Computed values

We ran LDA on SnTe [F-43m] (remark: doubtful: it includes the strain energy of another functional's geometry) and found that its formation energy is 0.12 eV per atom. When SnTe (cubic, Fm-3m) is measured, the formation enthalpy is -61.1 kJ/mol.
We ran PBE on Mn₃Ni₂Si [Fd3̄m] and found that its formation energy is -0.18 eV per atom.
We ran PBE on CoPtSn₄ [P4/mmm] (remark: doubtful: it includes the strain energy of another functional's geometry) and found that its formation energy is -0.22 eV per atom.
We ran PBE+D3(BJ) on AgBiCl4 [C2/m] and found that its formation energy is -0.88 eV per atom.
When a two-dimensional (2D) nanosheet of NbO₂ is calculated with PBE (remark: doubtful: it includes the strain energy of another functional's geometry), the formation energy is -2.22 eV per atom.
We ran rev-vdW-DF2 on CuInSi [I4mm] and found that its formation energy is 0.27 eV per atom.
When Rb₆FeSb₃ [P2₁/m] is calculated with PBE, the formation energy is -0.25 eV per atom.
When YIn₄N₅ [Immm] is calculated with r2SCAN+rVV10 (remark: doubtful: it includes the strain energy of another functional's geometry), the formation energy is -0.44 eV per atom.